Calculated properties

formula; symmetry; system; functional; remark; result; lab value
cubic CsO4Cl; F-43m; (110) slab, 11.4 Å thin film; PBE+D3; doubtful: the cells may differ in a second way, such as a distortion that only some of them made, so their differences needn't come from the stated change; ionization potential (IP) 6.73 eV; -
rh-In2O3; -; neutral V_O center, O-rich environment, 30 atoms per supercell; PBE; -; formation enthalpy 3.63 eV; -
Cu; Fm-3m; (111) surface, 6.2 Å film; LDA; doubtful; N(E) within ~0.2 eV of EF 0.349 states/eV per atom; -
tetragonal HgInGaTe4; I-4; -; WC; -; "hole effective mass mh* harmonically averaged over directions 0.108 m₀; Voigt–Reuss–Hill shear modulus 16.42 GPa; VRH Young's modulus 41.82 GPa; Γ-point frequency of the computational cell's topmost phonon branch 219.9 cm-1; Poisson's ratio (Hill) 0.273; longitudinal sound velocity vl (polycrystalline) 2.852 km/s"; -
rock-salt YS; Fm-3m; (001) surface, 5.5 Å film; r2SCAN; -; work function 2.57 eV; -
rhombohedral ScGaZnO4; R3m; (11-20) slab, 8.2 Å thin film; LDA; -; electron affinity χ 3.50 eV; -
rhombohedral Au4Ag; R-3m; -; PBE; -; N(E) within ~0.2 eV of EF 0.283 states/eV per atom; -
Hf2SiGeO8; P-1; -; PBE0@PBE; -; theoretical Eg 5.48 eV; -
wurtzite AlN; P63mc; (10-10) slab, 8.1 Å thin film; PBEsol; -; surface energy per unit area 2.29 J/m2; -
SrWO4; C2/c; neutral O vacancy, 24-atom cell, from the pure elements; PBEsol; doubtful: it relaxed to a cell whose proportions differ from the given one's by over 8%; formation enthalpy 5.53 eV; -
LuAu2In; Fm-3m; Pd substituting for Au, 1 in 16; r2SCAN; -; substitutional energy -0.35 eV; -
CrPS4; -; sheet; PBE; doubtful: it includes the strain energy of another functional's geometry; formation energy from the elements -0.45 eV per atom; -
MnSb2F12; -; atomically thin sheet; PBEsol; -; maximum local spin moment 4.138 Bohr magnetons; -
cubic Li8Ag4BiSb3; P-43m; -; MACE-MPA-0 (machine-learned potential); -; formation energy from the elements -0.43 eV per atom; -
trigonal InAl2As3; P3m1; -; PBE; -; theoretical Eg (direct) 0.866 eV; -
tetragonal YCoGa5; P4/mmm; neutral Co_i center, calculated in a cell of 28 atoms; PBE; -; "N(E) within ~0.4 eV of EF 0.399 states/eV per atom; spin polarisation in the vicinity of the Fermi level -3.74 %"; -
hexagonal VB2; -; (11-20) slab, 6.0 Å thin film; PBE; -; work function 5.31 eV; VB2 (P6/mmm): work function 3.88 eV
cubic SrTiO3; -; Nb_Ti center, 1/8 substitution; PBEsol+U; doubtful; "net spin magnetization integrated over the cell 0.333 Bohr magnetons; maximum local spin moment 0.090 Bohr magnetons"; -
trigonal ordered Ga0.625Al0.375Se; P3m1; Cd_Al center (site 2 of 3), 1/12 substitution; PBE+D3(BJ); -; substitutional energy 1.17 eV; -
GeSiO4; P21; (001) surface, 14.1 Å film; PBE+D3(BJ); -; ionization potential (IP) 8.03 eV; -
monoclinic MgSnO2; P21/m; -; r2SCAN; -; theoretical Eg 2.01 eV; -
rhombohedral ordered Hg0.8Zn0.2Se; R3m; (11-20) slab, 6.4 Å thin film; PBE; doubtful: it includes the strain energy of another functional's geometry; surface energy per unit area 0.15 J/m2; -
TaNbB4; Immm; -; LAK; doubtful: it includes the strain energy of another functional's geometry; formation energy from the elements -0.66 eV per atom; -
tetragonal MgPbO2; P4mm; atomically thin sheet, 4 layers thick; PBE; doubtful; electron affinity χ 2.56 eV; -
rhombohedral Ti2CN; R-3m; P_N center, 14.3% P substitution; r2SCAN; -; "lattice constant a 3.069 Å; lattice parameter c 15.07 Å; doped-site bond distance d_avg, averaged over the 6 nearest neighbours 2.317 Å; volume change per atom 4.171 %"; -
monoclinic CuZr2; C2/m; -; PBEsol; -; theoretical Eg 0.00 eV; CuZr2 (I4/mmm): band gap 0 eV (a metal, no gap)
RbNiCl3; P63/mmc; neutral Rb vacancy, 30-atom cell; LDA; -; "net spin magnetization integrated over the cell 11 Bohr magnetons; maximum local spin moment 1.266 Bohr magnetons"; -
cubic Si4Ge3C; P-43m; -; PBEsol; -; lattice constant a 5.234 Å; -
monoclinic AlSe; C2/m; atomically thin sheet, layer number N = 1; GLLB-SC; -; electron band mass 0.37 m₀; -
BaLi2GeS4; I-42m; (100) surface, 13.4 Å film; r2SCAN; -; surface energy per unit area 0.49 J/m2; -
α-Si3N4; -; C_N center (site 4 of 4), 1/16 substitution; SevenNet-0 (machine-learned potential); -; substitutional energy 3.78 eV; -
orthorhombic LaTiSi2; Pmn21; (110) slab, 10.1 Å thin film; LDA; -; work function 3.51 eV; -